Calculations on orthorhombic Ba3Zr2SnO9 (Cmmm) with DFT (r2SCAN) yield a volume per atom of 14.6 Å³/atom.
Calculations on neutral antisite Ga on the P sublattice (site 1 of 3) in orthorhombic Ga5AlP3As3 (Pmm2) (24-atom cell, from the pure elements) with MACE-MPA-0+D3(BJ) (machine-learned potential) yield a defect formation energy of 1.54 eV.
Calculations on a Cd dopant on a Lu site in trigonal LuF3 (P-3m1) (under +1.2% of biaxial strain in the (0001) plane, 1 in 9) with DFT-PBE (remark: doubtful) yield a net magnetic moment of the simulation cell (spin only) of 1 μ_B.
Calculations on a two-dimensional structure of orthorhombic WSSe (Imm2) (2 layers) with r²SCAN+rVV10 yield an E_vac − E_CBM of 3.88 eV.
With PBE+D3(BJ), we obtain for orthorhombic CsRbAs2O4 (Pmc2_1) a mh* (harmonic average over directions) of 3.008 m₀ and a mixing energy relative to RbAsO2 and CsAsO2 in the Pbcm structure of 5.636 meV atom⁻¹.
Calculations on the (110) facet of cubic CdO (Fm-3m) (11.8 Å film) with DFT-PBE yield an E_vac − EF of 4.93 eV.
With DFT-PBEsol, we obtain for a neutral vacant Ca site in cubic CaTaFe4 (F-43m) (24-atom cell, from the pure elements) a defect formation energy of 1.27 eV.
Calculations on monoclinic Y2Sc3InN6 (Pm) with DFT (r2SCAN) yield a CBM effective mass of 0.50 m₀.
With DFT-PBEsol, we obtain for an Al dopant on a Zn site in orthorhombic MgZnSiO4 (I2_12_12_1) (1 in 4) a calculated max. energy gap near EF of 3.120 eV and a calculated highest occupied to lowest unoccupied eigenvalue gap of 0.000 eV.
With PBE+D4, we obtain for the (11-20) surface of Na2ClBr (R-3m) (8.0 Å film) an E_vac − E_CBM of 2.06 eV.
Calculations on Ge substituting for In (site 1 of 5) in In5GaP6 (Pm) (1 in 10) with PBEsol+D3(BJ) (remark: doubtful: it includes the strain energy of another functional's geometry) yield a substitution energy E_sub of 0.98 eV.
With DFT (r2SCAN), we obtain for a neutral vacant W site in hexagonal WN (P6_3mc) (36-atom cell, W-rich) (remark: doubtful: it includes the strain energy of another functional's geometry) a defect formation energy of 1.68 eV.
Calculations on a neutral vacant Cd site (next to 10 Cd and 2 Sn) in rhombohedral Cd5Sn (R32) (24-atom cell, Sn-rich) with DFT-PBEsol yield a defect formation energy of 0.30 eV.
Calculations on rhombohedral Y3InAl4O12 (R3) with MACE-MPA-0 (machine-learned potential) yield an incompressibility of 174 GPa.
Calculations on the (11-20) facet of rhombohedral MgZnO2 (R3m) (6.5 Å film) with r²SCAN+rVV10 yield an E_vac − E_CBM of 3.31 eV.
Calculations on the (100) surface of AuIn2 (P4/nmm) (8.9 Å film) with DFT-PBE yield a mean nearest-neighbour (NN) spacing of 2.934 Å, a film thickness measured between the outermost atomic centers of 8.010 Å and a shortest nearest-neighbor distance of 2.812 Å.